DFT results

orthorhombic CaMgPt in Pnma was studied in DFT-r2SCAN, where its density equals 6.64 g/cm³, its energy above competing phases equals -48 meV/atom, its cohesive energy equals 4.03 eV/atom and its states at Fermi level equals 0.34 per eV per atom.
orthorhombic NaW2O6 in Cmcm was studied in DFT-r2SCAN, where its density equals 7.17 g/cm³, its cohesive energy equals 6.02 eV/atom and its states at Fermi level equals 0.133 per eV per atom.
SrNi4Cu in P-6m2 was studied in DFT-r2SCAN, where its density equals 7.45 g/cm³, its energy above competing phases equals 28 meV/atom, its cohesive energy equals 4.05 eV/atom and its states at Fermi level equals 0.71 per eV per atom.
Within r²SCAN+rVV10, CsHg4Cl5 in Immm is found to have a density of 5.91 g/cm³, an energy above competing phases of 61 meV/atom and a cohesive energy of 2.03 eV/atom.